Simulation summary

Q: What does r2SCAN meta-GGA give for an O atom (bonded to 3 Ga and 1 Zn; to 2 Ga and 1 Zn without the defect; 2.50 Å from the defect) at an O vacancy holding two H (charge 0; as two H on metals; the missing O was bonded to 2 In and 2 Ga; nearest metals Ga at 1.8 Å, In at 2.1 Å, Ga at 2.4 Å, In at 2.5 Å and In at 3.6 Å) in amorphous InGaZnO4 (cooled at 270 K/ps) (remark: such values missed their lab check; a learned potential made the glass)?
A: The quadrupole coupling C_Q of ¹⁷O is 3.72 MHz and the field-gradient asymmetry η is 0.83.

Task: estimate the rev-vdW-DF2 result for splitting of chemisorbed N(CH3)3 into adsorbed CH3N(CH2)CH3 and a hydrogen adatom on Al-terminated Al3Ta(110) (remark: this method missed its lab check).
Answer: activation barrier from the adsorbed reactant 1.51 eV and energy of the transition state relative to the gas-phase reactant 0.42 eV

Task: estimate the B2GP-PLYP-D3(BJ)//ωB97X-D3(BJ) result for e + NiHI → I + NiH+ + 2e (dissociative ionization, gas phase) (remark: not checked against measurements).
Answer: thermochemical threshold energy at 0 K 10.72 eV

Task: estimate the ωB97M-V/SMD//B3LYP-D4 result for the second intermediate in the aqueous cleavage of the Si-Ge bond of Si(GeH3)2(OH)-GeH3 (a cluster model of SiGe) by F⁻ (3 further explicit waters, etchant at 1 mol/L, associative path; at this point: with the bond broken and a new group on the center).
Answer: Si-Ge Wiberg bond order (bond to the leaving group) 0.13, intrinsic atomic orbital charge on the central Si 1.14 e, intrinsic atomic orbital charge on the leaving Ge -0.34 e and Si-F Wiberg bond order (new bond) 0.55